- Hg2Cd2S2TeSe (R3m), 1 + 1 superlattice: GGA-PBEsol formation energy -0.32 eV/atom
- KAlSb (C2/m): SG4 (remark: doubtful: it includes the strain energy of another functional's geometry) formation energy -0.22 eV/atom
- Ti2W4MnCo (P2_1/m), superlattice, 2/2 stacking: GGA-PBEsol formation energy -0.09 eV/atom
- Ag2B (P6_3/mmc): vdW-DF3-opt1 formation energy 0.72 eV/atom
- Ti3Te2Se (R32): GGA-PBEsol formation energy -0.85 eV/atom
- Pd2Pt2NiCu3 (P4mm), superlattice, 1/1 stacking: HSE (remark: doubtful: it includes the strain energy of another functional's geometry) formation energy -0.21 eV/atom
- NbMoSe4 (R3m), superlattice, 4/4 stacking: rev-vdW-DF2 formation energy -0.77 eV/atom
- Ru3Ir (P63/mmc): rev-vdW-DF2 (remark: doubtful: it includes the strain energy of another functional's geometry) formation energy -0.05 eV/atom
- In2SeS (P4/mmm), 3 + 3 superlattice: MACE-MPA-0 (machine-learned potential) formation energy -0.41 eV/atom
- BaSrCaMg (Pmm2), 3 + 3 superlattice: r²SCAN formation energy -0.01 eV/atom
- LiYbAg2Sb2 (P-3m1): GGA-PBEsol formation energy -0.52 eV/atom
- Mo2BC2 (Imm2): r²SCAN formation energy 0.23 eV/atom
- GeSiC (I-4m2): LDA (remark: doubtful: it includes the strain energy of another functional's geometry) formation energy 0.35 eV/atom
- Hf4C (Pm-3m): SCAN (remark: doubtful: it includes the strain energy of another functional's geometry) formation energy -0.30 eV/atom
- Ba2SrMgSe4 (P2/m): MACE-MPA-0 (machine-learned potential) formation energy -1.77 eV/atom
- TaWCo8Cu2 (P-4m2), superlattice, 2/2 stacking: GGA-PBEsol formation energy -0.01 eV/atom
- Cu2SiGeAs2S2 (R3m), 1 + 1 superlattice: SCAN+rVV10 (remark: doubtful: it includes the strain energy of another functional's geometry) formation energy -0.31 eV/atom
- GaBiAl2O6 (R3), 2 + 2 superlattice: r²SCAN formation energy -2.42 eV/atom
- SrCaAg2P2 (P-3m1): AM05 formation energy -0.76 eV/atom
- C15 NbCo2 (Fd-3m): GGA-PBEsol formation energy -0.20 eV/atom; vs experimental value: formation enthalpy = -0.198 eV/atom (298 K)
- V4InGaC2 (P-6m2), 3 + 3 superlattice: SCAN+rVV10 (remark: doubtful: it includes the strain energy of another functional's geometry) formation energy -0.53 eV/atom
- CsKBa2Sb2 (P-6m2), superlattice, 2/2 stacking: PET-OMAD-S+D3(BJ) (machine-learned potential) formation energy -0.86 eV/atom
- Fe2Pt3Ni (P4/mmm): PET-OMat-S (machine-learned potential) formation energy -0.20 eV/atom
- SiP, isolated sheet: LDA formation energy -0.11 eV/atom
- ZrNbVMn (P4/mmm), superlattice, 1/1 stacking: MACE-MPA-0 (machine-learned potential) formation energy 0.02 eV/atom
- Zr2PtCo3Si2Ge2 (Pmm2), superlattice, 1/1 stacking: SCAN (remark: doubtful: it includes the strain energy of another functional's geometry) formation energy -0.76 eV/atom
- Co3Ru3Al5Ge (Cmmm), superlattice, 2/2 stacking: r²SCAN (remark: doubtful: it includes the strain energy of another functional's geometry) formation energy -0.57 eV/atom
- L12 Ni3Mn (Pm-3m): HSE (remark: doubtful: it includes the strain energy of another functional's geometry) formation energy -0.21 eV/atom
- GaAlSeS, sheet: r2SCAN-L (remark: doubtful: it includes the strain energy of another functional's geometry) formation energy -0.82 eV/atom
- IrSnSe (P21/c): r2SCAN+SOC formation energy -0.44 eV/atom
- delafossite AgAlO2 (R-3m): LDA (remark: doubtful: it includes the strain energy of another functional's geometry) formation energy -2.25 eV/atom
- TaMn2B (Cmcm): mBEEF (remark: doubtful: it includes the strain energy of another functional's geometry) formation energy -0.28 eV/atom